{"compound": "β-Si3N4 (0001) surface without adsorbates", "system": "Cl atom (bonded to Al) of intact adsorbed AlCl3, at a coverage of 0.67/nm²", "method": "r2SCAN on r2SCAN+rVV10 geometries", "remark": "the surface is metastable, as it has a lower form; at best metastable, as a reacted form is lower", "Cl Bader charge (ground state) [e]": -0.79, "Q_Bader of Cl (final state, incl. core-hole charge) [e]": 0.04, "core-hole-induced increase in the adsorbate's Bader electron count (overestimates CT)": 0.15}
{"compound": "a Si dangling bond (backed by two Ge and one O) near the interface of HfO2/SiO2 on Si0.75Ge0.25(001) strained to Si", "system": "0.4 Å into the Si0.75Ge0.25 from interface 4, the lower (001) face of Si0.75Ge0.25 against SiO2, total charge 0, reaction: among the atoms of Si-H + HCl, a step that breaks Si-H, O-H and Hf-Cl and forms Si-Cl and H-H", "method": "r²SCAN", "remark": "one path at one site in one model; a more direct path may be much lower; not checked against measurements", "forward reaction barrier [eV]": 2.08}
{"compound": "gas-phase OH⁺ formation via e⁻ + SO(OH) → SO + OH⁺ + 2e⁻", "method": "CCSD(T)//ωB97X-D3(BJ)", "remark": "not checked against measurements", "thermochemical reaction threshold ΔE(0 K) [eV]": 15.76}
{"compound": "I adatom layer on the (0001) face of cobalt", "system": "in-plane cell area 0.85 nm²", "method": "optB88-vdW//rev-vdW-DF2", "remark": "not checked against measurements", "integral formation energy per adsorbate at 1.2 nm⁻², referred to gaseous I2 [eV]": -2.10, "integral formation energy per adsorbate at 2.4 nm⁻², referred to gaseous I2 [eV]": -2.10, "integral formation energy per adsorbate at 3.5 nm⁻², referred to gaseous I2 [eV]": -2.11, "integral formation energy per adsorbate at 4.7 nm⁻², referred to gaseous I2 [eV]": -2.12, "integral formation energy per adsorbate at 5.9 nm⁻², referred to gaseous I2 [eV]": -1.91, "integral formation energy per adsorbate at 7.1 nm⁻², referred to gaseous I2 [eV]": -1.71}
{"compound": "amorphous InGaZnO4 of low density (4.75 g/cm³)", "system": "Zn atom (neighbours O at 1.86, 1.88 and 2.02 Å; H at 1.65 Å; nearest metal Ga at 3.06 Å; 1.65 Å from the defect) at interstitial H (charge 0; as H on metal; nearest metals Zn at 1.6 Å, In at 2.1 Å, Zn at 3.2 Å, In at 3.5 Å and Ga at 3.6 Å)", "method": "HSE06 on r2SCAN geometries", "remark": "a learned potential made the glass; the structure isn't a minimum in HSE06; this form is never the stable one in HSE06", "s-like net spin within the atom's PAW radius [electrons]": -0.020, "p component of the local spin magnetization in the PAW sphere [electrons]": 0.014, "spin-up minus spin-down d occupation in the atom's PAW sphere [electrons]": 0.099}
{"compound": "CHCHCCCHCHCC on the Al/Ir-terminated (110) surface of IrAl", "method": "optB88-vdW//rev-vdW-DF2", "remark": "the same calculation in rev-vdW-DF2 missed its lab check", "formation energy with CH4(g) and H2(g) as reference states [eV]": 10.27}
{"compound": "HfO2:Co (Pca2₁, 6.25% cation-site substitution, 3.12% of O sites vacant for charge balance)", "system": "σ = 0, Hf30Co2O62 SQS (one configuration), monodomain, direction 1 = longest axis, direction 3 = +P defined from the fluorite structure", "method": "r²SCAN", "remark": "not checked against measurements", "C11 [GPa]": 343, "C22 [GPa]": 379, "C33 [GPa]": 391, "C23 [GPa]": 126, "C13 [GPa]": 104, "C12 [GPa]": 129}
{"compound": "amorphous indium gallium oxide with an atomic In:Ga ratio of 2:1", "system": "O atom (bonded to 2 In and 1 Ga at 1.90 to 2.17 Å), quenched structure 2, no defects", "method": "r2SCAN with semicore states", "remark": "such values missed their lab check; a learned potential made the glass", "¹⁷O QCC (C_Q) [MHz]": 2.20}
{"compound": "gaseous IrCp(py)", "system": "name: (cyclopentadienyl)(pyridine)iridium", "method": "ωB97M-V//ωB97X-D3(BJ)", "remark": "not checked against measurements; the ion is at best metastable; a dipole-bound anion wouldn't show in this basis", "adiabatic EA with rearrangement of the anion [eV]": -0.08}
{"compound": "second transition state in the aqueous cleavage of the Ge-O bond of Ge(OH)3-OSi(OH)3 (a cluster model of SiGe's oxide) by water", "system": "3 further explicit waters, in pure water, associative path; at this point: 2 H transfers", "method": "ωB97M-V/SMD//B3LYP-D4", "Ge-O WBO (bond to leaving group)": 0.55, "q_IAO(central Ge) [e]": 1.72, "IAO atomic charge on the departing O atom [e]": -1.02}
{"compound": "elementary step RhCl(CO)2* + AlI3* → AlClI3* + Rh(CO)2* on Al/Rh-terminated RhAl(110)", "method": "optB88-vdW//rev-vdW-DF2", "remark": "the same calculation in rev-vdW-DF2 missed its lab check; close to its periodic image, so may depend on the cell's size; no saddle, as the path falls straight to the products", "peak energy of the proposed reaction pathway with respect to the separately adsorbed reactants [eV]": 2.09}
{"compound": "c-boron nitride", "system": "point defect Fe_B, q = +1, defect density 1×10²⁰ cm⁻³, without phonon-carrier scattering", "method": "PBEsol (partly with r2SCAN force constants) + T-matrix and Boltzmann transport", "remark": "the same calculation in r2SCAN missed its lab check on dopants that give free carriers; the defect's scattering is probably a little low; from a small supercell, whose images affect the defect strongly", "decrease in the lattice contribution to the thermal conductivity at 300 K [%]": 56, "1/κ_defective − 1/κ_pristine at 300 K [m K/kW]": 1.5}
{"compound": "SiHCl2(a) → SiHCl(a) + Cl(a) on the Ru(0001) facet", "method": "rev-vdW-DF2", "remark": "this method missed its lab check; the barrier may be far too high, as the path may not begin at the reactant's lowest pose", "reaction barrier measured from the adsorbed reactant [eV]": 0.57}
{"compound": "Mo5Si3", "space_group": "I4/mcm", "system": "randomly placed Mo vacancies, 6.2 per 100 lattice sites, or 10% of the Mo sites", "method": "GGA-PBEsol", "electronic density of states at the Fermi energy, N(E_F) [states/(eV atom)]": 0.61}
{"compound": "cubic iridium", "space_group": "Fm-3m, No. 225", "system": "unsupported 1.16-nm-thick nanosheet with (100) faces, made, 6 layers of atoms, upper face decorated with ordered oxygen adatoms at an areal density of 6.7 nm⁻²", "method": "r²SCAN", "vertical distance of oxygen above the slab's uppermost atom [Å]": 1.29, "shortest O(ads)–Ir interatomic distance [Å]": 1.93}
{"compound": "cyclo[C(CCH3)CCHCHCH] adsorbed on Ni/Si-terminated NiSi(111)", "method": "rev-vdW-DF2", "remark": "this method missed its lab check", "formation energy with CH4(g) and H2(g) as reference states [eV]": 7.05}
{"compound": "CN adsorbate on a Mo/Si-terminated (110) slab of tetragonal MoSi2", "method": "rev-vdW-DF2", "minimum adsorbate–surface C–Mo distance [Å]": 2.06, "minimum adsorbate–surface C–Si distance [Å]": 2.14, "minimum adsorbate–surface N–Mo distance [Å]": 2.17, "minimum adsorbate–surface N–Si distance [Å]": 2.19, "adsorbate C–N bond length [Å]": 1.28}
{"compound": "bare W(110) surface", "system": "Mo(CO)6 adsorbed on a full inhibitor layer of 1,2,4-triazole (bound by triazole → C2H3N3*; 2.7 per nm²), less one molecule per cell,, A = 1.48 nm² per cell", "method": "r2SCAN+rVV10", "minimum C(molecule)–W(surface) distance [Å]": 2.04, "height of the precursor Mo atom above the topmost heavy atom of the undisturbed layer [Å]": 0.3, "Bader charge of the adsorbate [e]": -2.79}
{"compound": "the reaction H2* → 2 H* on Rh(111) precovered with 6.0 I per nm²", "system": "1.01 nm² cell", "method": "r2SCAN+rVV10//rev-vdW-DF2", "remark": "not checked against measurements; the slab's lower magnetic state isn't used", "reaction energy with each species adsorbed separately [eV]": -0.37}
{"compound": "aqueous half-reaction [MoOF4(H2O)]⁻ + H⁺ + e⁻ ⇌ [MoF4(OH)(H2O)]⁻", "method": "LC-ωPBE-D3(BJ)/SMD//B3LYP-D4 with no outer waters", "remark": "the same calculation in ωB97M-V/SMD missed its lab check; the method's mean absolute error on like measurements is 0.44 V", "standard electrode potential vs SHE [V]": -0.27}
{"compound": "trigonal Al3Pd2", "space_group": "P-3m1, No. 164", "system": "point defect V_Pd", "method": "RPBE + dilute-defect thermodynamics", "remark": "the same calculation in r2SCAN missed its lab check on diffusion in compounds", "effective formation energy at 300 °C in the stoichiometric crystal [eV]": 0.90, "effective defect formation energy E_f,eff from the local Arrhenius slope of concentration at 300 °C, off-stoichiometric with 0.2 at.% excess Al [eV]": 0.60, "effective defect formation energy E_f,eff from the local Arrhenius slope of concentration at 300 °C, off-stoichiometric with 0.2 at.% excess Pd [eV]": 1.40}
{"compound": "aqueous cleavage of the Si-O bond of Si(CH2SiH3)(OH)2-OSiH3 (a cluster model of a low-k film or a silane's monolayer) by acid hydrolysis with H3O⁺", "system": "3 additional explicit waters, etchant concentration 1 mol/L, direct mechanism with no adduct formation, alternative to the lowest-energy path located", "method": "PBE0-D3(BJ)/SMD//B3LYP-D4", "remark": "this method missed its lab check; probably too high, as the hydronium must stay beside the bond", "activation free energy at 25 °C (largest rise from the reactants or any earlier minimum) [kJ mol⁻¹]": 97.8}
{"compound": "the gas-phase dissociative ionization e⁻ + Ni(CO)3(CNMe) → Ni(CO)2(CNMe) + CO⁺ + 2 e⁻", "system": "CNMe: methyl isocyanide", "method": "ωB97M-V//ωB97X-D3(BJ)", "remark": "not checked against measurements", "thermochemical reaction threshold ΔE(0 K) [eV]": 15.16}
{"compound": "hexagonal Ni3Li5N3", "space_group": "P-62m, No. 189", "method": "GGA-PBEsol", "remark": "not checked against measurements", "ballistic conductance per unit area across the (0001) plane [×10¹⁵ S/m²]": 1.29, "ballistic conductance per unit area across the (10-10) plane [×10¹⁵ S/m²]": 0.121, "ballistic conductance per unit area across the (11-20) plane [×10¹⁵ S/m²]": 0.127, "ballistic conductance per unit area across the (10-11) plane [×10¹⁵ S/m²]": 1.10, "⟨G/A⟩ in the ballistic limit, averaged over all plane normals [×10¹⁵ S/m²]": 0.660}
{"compound": "elementary step *SiIOC(CH3)(CHC(CH3)(O)) → *acac + *SiI over Si-terminated RhSi(011) (MnP-type cell with b < a < c)", "system": "acac: acetylacetonate", "method": "optB88-vdW//rev-vdW-DF2", "remark": "not checked against measurements", "reaction energy with each species adsorbed separately [eV]": 1.07}
{"compound": "gaseous Ga(dmae)", "system": "name: (2-dimethylaminoethoxo)gallium", "method": "ωB97M-V without VV10//ωB97X-D3(BJ)", "remark": "not checked against measurements", "static isotropic electronic polarizability α_iso [Å^3]": 14.7}
{"compound": "bare RuAl(110) surface", "system": "surface Ru atom (bonded to H, 6 Al and 4 Ru, and to S of the adsorbate; 0.2 Å above the adsorbate-free surface's top heavy atom) beside reacted EtSH (split into C2H5S (on Ru) and H (on Ru)), at a coverage of 1.00/nm²", "method": "r2SCAN ΔSCF on r2SCAN+rVV10 geometries", "remark": "its lab check passed, but had no case like this; other products may be lower", "binding energy offset of the ruthenium 3d5/2 photoemission peak from the substrate's own peak [eV]": 0.45, "initial-state contribution to the substrate-referenced ruthenium 3d5/2 binding-energy shift [eV]": 0.49, "Ru 3d5/2 XPS shift due to final-state effects, measured from the substrate's own peak [eV]": -0.04}
{"compound": "hexagonal PdLaAs", "space_group": "P6_3/mmc, No. 194", "system": "geometry optimized at the r²SCAN level", "method": "r2SCAN + Boltzmann transport with a constant relaxation time", "remark": "this method missed its lab check on Hall coefficients for a constant mean free path; the mean Hall coefficient's sign depends on the scattering that is assumed; so anisotropic that a polycrystal's value can lie far from the mean", "ordinary Hall coefficient R_0 at 295 K in a weak field parallel to a (negative for electron-like carriers) [×10⁻¹⁰ m³/C]": 178, "ordinary weak-field Hall coefficient at 295 K with the field along the c axis (negative for electron-like carriers) [×10⁻¹⁰ m³/C]": 170, "directionally averaged low-field Hall coefficient R_0 at T = 295 K [×10⁻¹⁰ m³/C]": 175}
{"compound": "reaction SbOF2(g) + e⁻ → SbF2⁻(g) + O(g)", "method": "ωB97M-V//ωB97X-D3(BJ)", "remark": "not checked against measurements", "thermochemical reaction threshold ΔE(0 K) [eV]": 1.75}
{"compound": "non-crystalline In–Ga–Zn oxide with [In]:[Ga]:[Zn] = 4:2:3", "system": "Ga atom (bonded to 4 O at 1.80 to 1.91 Å), quenched structure 6, no defects", "method": "r2SCAN with semicore states", "remark": "such values missed their lab check; a learned potential made the glass", "⁷¹Ga quadrupolar coupling constant C_Q [MHz]": -19.3}
{"compound": "bare TiN(100)", "system": "C atom (in C5H9O2; bonded to 3 H and C; one of 3 alike) of reacted tBuCOOH (split into C5H9O2 (on Ti) and H (on Ti)), coverage 0.86 per nm²", "method": "r2SCAN+rVV10", "remark": "other products may be lower", "bonded C–H distance [Å]": 1.09, "bonded C–C distance [Å]": 1.54, "height relative to the topmost heavy atom of the surface before adsorption [Å]": 4.3}
{"compound": "m-zirconium oxide", "system": "point defect Pb_Zr", "method": "r2SCAN with HSE06 band edges", "remark": "a further charge may be stable", "highest stable charge state [e]": 0.00, "lowest stable charge state [e]": -2}